Simulation summary

Compound & Case & Functional & Result \\
\hline
aqueous [PtCl2(OH)3(H2O)]⁻ & octahedral, singlet & B3LYP-D4/C-PCM with no outer waters & bond length from Pt to Cl 2.378 Å; shortest bond length from Pt to hydroxide 1.968 Å; longest bond length from Pt to hydroxide 2.007 Å; bond length from Pt to water 2.122 Å \\
aqueous [PtCl2(H2O)2] complex & sq. planar, 2S + 1 = 1 & B3LYP-D4/C-PCM with no outer waters & bond length from Pt to Cl 2.295 Å; bond length from Pt to water 2.109 Å \\